First-principles data

Crystal & Space group & System & Functional & Remark & Result \\
\hline
Fe3RhSb8 & P2/m, #10 & neutral Fe vacancy (site 1 of 2), supercell size: 24 atoms & DFT (r2SCAN) & doubtful & N(E) within ~0.4 eV of EF 0.520 states/eV per atom; spin polarization near the Fermi level -16.03 %; total spin magnetic moment of the cell 2.147 μ_B; largest local magnetic moment (spin contribution) 1.381 μ_B \\
Mg5RhAg & P4/mmm, #123 & Ru dopant on a Rh site, substituted fraction x = 1/4 & DFT-PBEsol & - & energy of substitution 1.42 eV \\